{"compound": "InGaZnO4 (amorphous)", "system": "O atom (bonded to 2 In, 1 Ga and 1 Zn; 2.75 Å from the defect) at an O vacancy holding two H (charge 0; as two H on metals; the missing O was bonded to 2 Ga and 1 Zn; nearest metals Ga at 1.9 Å, Zn at 2.1 Å, Ga at 2.5 Å, Ga at 3.1 Å and Zn at 3.4 Å)", "method": "DFT-r2SCAN", "remark": "not checked against measurements; a learned potential made the glass; with the core hole its sign may differ", "initial-state chemical shift of the O 1s binding energy from its mean in the defect-free film [eV]": 0.30, "O 1s binding energy shift without final-state effects, relative to the same atom in the absence of the defect [eV]": -0.07}
{"compound": "a-InGaO (In:Ga = 3:1)", "system": "O atom (bonded to 1 In and 2 Ga; 3.15 Å from the defect) at an O vacancy holding one H (charge -1; as H on metal; the missing O was bonded to 3 In and 1 Ga; nearest metals In at 2.0 Å, Ga at 2.1 Å, In at 2.5 Å, In at 3.3 Å and In at 3.6 Å)", "method": "DFT-r2SCAN", "remark": "not checked against measurements; a learned potential made the glass; it may ionize in a larger cell; metals trap two of the electrons, and in HSE06 such forms are almost never as stable as charge +1; includes a lasting rearrangement of the glass; without the cell's charged background, about 0.2 eV higher per unit of positive charge; with the core hole its sign may differ", "initial-state chemical shift of the O 1s binding energy from its mean in the defect-free film [eV]": -0.19, "O 1s binding energy shift without final-state effects, relative to the same atom in the absence of the defect [eV]": -0.06}
{"compound": "amorphous Ga2O3", "system": "O atom (bonded to 3 Ga; to 4 Ga without the defect; 2.17 Å from the defect) at an O vacancy (charge 0; the missing O was bonded to 3 Ga; nearest metals Ga at 1.5 Å, Ga at 1.6 Å, Ga at 2.2 Å, Ga at 3.4 Å and Ga at 3.5 Å)", "method": "DFT-r2SCAN", "remark": "not checked against measurements; a learned potential made the glass; with the core hole its sign may differ", "initial-state chemical shift of the O 1s binding energy from its mean in the defect-free film [eV]": -0.38, "O 1s binding energy shift without final-state effects, relative to the same atom in the absence of the defect [eV]": 0.02}
{"compound": "amorphous phase of In-Ga-Zn-O with 5:1:6 cation stoichiometry", "system": "O atom (bonded to 4 In; 2.97 Å from the defect) at an O vacancy (charge 0; the missing O was bonded to 3 In; nearest metals In at 1.3 Å, In at 2.2 Å, In at 3.0 Å, Zn at 3.3 Å and In at 3.3 Å)", "method": "DFT-r2SCAN", "remark": "not checked against measurements; a learned potential made the glass; includes a lasting rearrangement of the glass; with the core hole its sign may differ", "initial-state chemical shift of the O 1s binding energy from its mean in the defect-free film [eV]": 0.44, "O 1s binding energy shift without final-state effects, relative to the same atom in the absence of the defect [eV]": -0.21}
{"compound": "amorphous phase of In-Ga-Zn-O with 3:1:1 cation stoichiometry", "system": "O atom (bonded to 2 In and 1 Ga; 3.80 Å from the defect) at interstitial H (charge +1; as a hydroxyl; nearest metals In at 2.4 Å, In at 2.5 Å, In at 2.6 Å, Ga at 3.1 Å and In at 3.1 Å)", "method": "DFT-r2SCAN", "remark": "not checked against measurements; a learned potential made the glass; without the cell's charged background, about 0.2 eV higher per unit of positive charge; with the core hole its sign may differ", "initial-state chemical shift of the O 1s binding energy from its mean in the defect-free film [eV]": 0.28, "O 1s binding energy shift without final-state effects, relative to the same atom in the absence of the defect [eV]": 0.23}
{"compound": "amorphous In-Ga-Zn oxide (In:Ga:Zn = 2:1:1)", "system": "O atom (bonded to 1 In, 1 Ga and 1 Zn; 2.92 Å from the defect) at an O vacancy holding one H (charge +1; as H on metal; the missing O was bonded to 4 In; nearest metals In at 2.0 Å, In at 2.3 Å, In at 2.5 Å, In at 2.7 Å and In at 3.6 Å)", "method": "DFT-r2SCAN", "remark": "not checked against measurements; a learned potential made the glass; without the cell's charged background, about 0.2 eV higher per unit of positive charge; with the core hole its sign may differ", "initial-state chemical shift of the O 1s binding energy from its mean in the defect-free film [eV]": -0.09, "O 1s binding energy shift without final-state effects, relative to the same atom in the absence of the defect [eV]": 0.15}
{"compound": "amorphous phase of In-Ga-Zn-O with 4:2:3 cation stoichiometry", "system": "O atom (bonded to 2 In and 1 Ga; 2.91 Å from the defect) at an O vacancy holding one H (charge -1; as H on metal; the missing O was bonded to 2 In and 2 Ga; nearest metals In at 1.5 Å, Zn at 1.7 Å, In at 2.3 Å, Ga at 2.8 Å and Ga at 3.7 Å)", "method": "DFT-r2SCAN", "remark": "not checked against measurements; a learned potential made the glass; metals trap two of the electrons, and in HSE06 such forms are almost never as stable as charge +1; without the cell's charged background, about 0.2 eV higher per unit of positive charge; with the core hole its sign may differ", "initial-state chemical shift of the O 1s binding energy from its mean in the defect-free film [eV]": -0.29, "O 1s binding energy shift without final-state effects, relative to the same atom in the absence of the defect [eV]": 0.15}
{"compound": "amorphous phase of In-Ga-Zn-O with 3:2:1 cation stoichiometry", "system": "O atom (neighbours Ga at 1.83 Å (which has 4 O), Ga at 1.85 Å (4 O), Ga at 1.95 Å (5 O); 2.42 Å from the defect) at an O vacancy holding one H (charge +1; as H on metal; the missing O was bonded to 2 In and 2 Ga; nearest metals In at 2.0 Å, Ga at 2.3 Å, In at 2.3 Å, Ga at 2.4 Å and In at 2.9 Å)", "method": "DFT-r2SCAN", "remark": "not checked against measurements; a learned potential made the glass; without the cell's charged background, about 0.2 eV higher per unit of positive charge; with the core hole its sign may differ", "initial-state chemical shift of the O 1s binding energy from its mean in the defect-free film [eV]": 0.81, "O 1s binding energy shift without final-state effects, relative to the same atom in the absence of the defect [eV]": 0.59}